{"formula": "Ca2InVO6", "sg": "P4/mmm", "xc": "DFT (PBEsol)", "E_form [eV atom⁻¹]": -2.3}
{"formula": "InGaN₂ (indium gallium nitride)", "sg": "F4̄3m", "xc": "PET-MAD-S 1.6 (machine-learned potential)", "E_form [eV atom⁻¹]": -0.3}